DFT results

formula & symmetry & system & theory & remark & substitutional energy [eV] \\
\hline
cubic YbAl$_{2}$ (ytterbium dialuminide) & Fd$\bar{3}$m, cubic & cadmium-on-aluminum substitution, substitution level 1/16 & LDA & doubtful: it includes the strain energy of another functional's geometry & 0.14 \\
tetragonal CuInSiTe$_{4}$ & I$\bar{4}$, tetragonal & sulfur-on-tellurium substitution, substitution level 1/20 & PET-OMAD-S (machine-learned potential) & - & -0.65 \\
K2TeSe3 & P21/c & Sb substituting for Se (site 3 of 3), 1 in 12 & PBEsol & doubtful & 0.59 \\
C15 TiCo$_{2}$ & - & aluminum-on-titanium substitution, substitution level 1/8 & r2SCAN+rVV10 & - & 0.16 \\
orthorhombic La$_{2}$Ni$_{3}$IrGe$_{4}$ & Cmm2, orthorhombic & arsenic-on-germanium substitution (next to 2 Ir and 2 Ni), substitution level 1/12 & BEEF-vdW & doubtful: it includes the strain energy of another functional's geometry & -0.17 \\
orthorhombic Ca$_{2}$Ir$_{3}$NiGe$_{4}$ & C222, orthorhombic & tin-on-germanium substitution (site 1 of 3), substitution level 1/12 & PBEsol & - & 0.57 \\
thortveitite (Sc2Si2O7) & C2/m & Na substituting for Sc, 1 in 6 & MS0 & doubtful: it includes the strain energy of another functional's geometry & 9.17 \\
hexagonal ordered Hf$_{2}$Se$_{0.5}$S$_{0.5}$ & P$\bar{6}$m2, hexagonal & phosphorus-on-sulfur substitution, substitution level 1/4 & MS-PBEl & doubtful: it includes the strain energy of another functional's geometry & 0.37 \\
rhombohedral MgLaPt$_{4}$Al$_{2}$ & R$\bar{3}$m, rhombohedral & silicon-on-aluminum substitution, substitution level 1/8 & MACE-MPA-0 (machine-learned potential) & - & 0.68 \\
monoclinic Cd$_{3}$Zn$_{3}$Se$_{5}$Te & Cm, monoclinic & indium-on-cadmium substitution (site 2 of 3), substitution level 1/9 & PBEsol & - & 0.99 \\
triclinic In$_{2}$HgTe$_{2}$ & P$\bar{1}$, triclinic & cadmium-on-indium substitution (next to 2 Hg and 4 Te), substitution level 1/12 & r2SCAN & - & 0.01 \\
trigonal CoIn$_{8}$ & P31m, trigonal & magnesium-on-indium substitution (next to 9 In), substitution level 1/24 & LDA & doubtful: it includes the strain energy of another functional's geometry & -0.04 \\
cubic AgBC$_{4}$N$_{4}$ (silver tetracyanoborate) & P$\bar{4}$3m, cubic & yttrium-on-silver substitution, substitution level 1/4 & optB88-vdW & doubtful: it includes the strain energy of another functional's geometry & -1.99 \\
tetragonal Ti$_{5}$S$_{4}$ & I4/m, tetragonal & selenium-on-sulfur substitution, substitution level 1/12 & HSE06 & - & 0.54 \\
α-osmium tetraphosphide & - & manganese-on-osmium substitution, substitution level 1/6 & PBEsol & - & 0.57 \\
trigonal IrSn & P$\bar{3}$m1, trigonal & beryllium-on-tin substitution, substitution level 1/18 & PET-OMat-S (machine-learned potential) & - & 1.21 \\
AlB2-type scandium diboride & P6/mmm, hexagonal & barium-on-scandium substitution, substitution level 1/8 & r2SCAN & - & 7.47 \\
tetragonal CrPd$_{2}$Au & P4/mmm, tetragonal & molybdenum-on-chromium substitution, substitution level 1/8 & r2SCAN & - & 0.63 \\
monoclinic ScHf$_{2}$Zn$_{9}$ & C2/m, monoclinic & cadmium-on-zinc substitution (site 2 of 3), substitution level 1/27 & HSE06 & - & 0.41 \\
orthorhombic Sr$_{2}$MgAu$_{4}$In$_{3}$ & C222, orthorhombic & cadmium-on-gold substitution (site 1 of 3), substitution level 1/12 & HSE06 & - & 0.40 \\
BeH2O2 & P212121 & Se substituting for O (site 2 of 2), 1 in 16 & r2SCAN+D3(BJ)-ATM & - & 4.82 \\
tetragonal CrPt$_{6}$Ga & P4/mmm, tetragonal & manganese-on-gallium substitution, substitution level 1/4 & PBEsol & - & 0.48 \\
monoclinic Ba$_{2}$ZnAl$_{2}$ & C2/m, monoclinic & gold-on-zinc substitution, substitution level 1/7 & PBEsol & - & -1.06 \\
tetragonal W$_{2}$B (ditungsten boride) & I4/mcm, tetragonal & strontium-on-tungsten substitution, substitution level 1/16 & PBEsol & - & 5.41 \\
trigonal Ta$_{2}$Nb$_{3}$VC$_{3}$ & P3m1, trigonal & titanium-on-vanadium substitution, substitution level 1/4 & PBEsol & - & -0.44 \\
Sr2Pt4Zn3Ga & C222 & Al substituting for Zn (4-fold site), 1 in 9 & r2SCAN & - & -0.74 \\
tetragonal TiVCrMn & P4mm, tetragonal & tungsten-on-manganese substitution, substitution level 1/8 & OFR2 & doubtful: it includes the strain energy of another functional's geometry & 1.05 \\
monoclinic In$_{2}$GaSe$_{3}$ & C2/m, monoclinic & silicon-on-gallium substitution, substitution level 1/6 & r2SCAN+rVV10+SOC & doubtful: it includes the strain energy of another functional's geometry & 1.83 \\
Nb8Fe2PdSb4 & C2 & Mo substituting for Nb, 1 in 16 & PET-OMAD-S (machine-learned potential) & doubtful & 0.52 \\
trigonal NbW$_{3}$Se$_{5}$Te$_{3}$ & P3m1, trigonal & nitrogen-on-selenium substitution (site 3 of 5), substitution level 1/15 & HSE06 & doubtful: it includes the strain energy of another functional's geometry & 1.72 \\
cubic ordered Sr$_{0.125}$Ca$_{0.875}$ & Fm$\bar{3}$m, cubic & potassium-on-strontium substitution, substitution level 1/4 & r2SCAN+SOC & - & 0.63 \\
trigonal HgO (mercury(II) oxide) & P3$_{2}$21, trigonal & thallium-on-mercury substitution, substitution level 1/12 & r2SCAN+rVV10 & doubtful & -0.20 \\